Calculated properties

hybrid DFT (HSE06) predicts that Mg3AuAg2 in P-3m1 has a density of states within about 0.4 eV of the Fermi energy of 0.233 states/eV per atom.
DFT (PBEsol) gives neutral O<sub>i</sub> in ZnRh<sub>3</sub> in I4/mmm, #139 (32-atom cell, Zn-rich growth conditions) an energy of formation of 1.45 eV.
DFT (r2SCAN) gives Co<sub>3</sub>Zr<sub>2</sub>Hf in P-3m1, #164 (remark: doubtful; without LO-TO splitting) a highest Γ-point phonon frequency of 206 cm^-1.
PET-MAD-S 1.6 (machine-learned potential) gives In<sub>4</sub>S<sub>3</sub>Se<sub>3</sub> in C2, #5 a lowest optical phonon frequency at Γ (imaginary shown as negative) of 50.92 cm^-1.
MACE-MPA-0 (machine-learned potential) predicts that Rh<sub>3</sub>GeBi<sub>2</sub> in Cmc2<sub>1</sub>, #36 has an E<sub>f</sub> of -0.33 eV/atom.
r2SCAN+SOC gives InZrTe in P4/nmm, #129 a density of states within about 0.4 eV of the Fermi energy of 0.519 states/eV per atom.
r2SCAN+D3(BJ) predicts that AgLaMg<sub>2</sub> in F-43m, #216 has a density of states within about 0.4 eV of the Fermi energy of 0.551 states/eV per atom.
PET-OMat-S (machine-learned potential) predicts that Ni<sub>2</sub>Pd in P-3m1, #164 has an incompressibility of 187 GPa.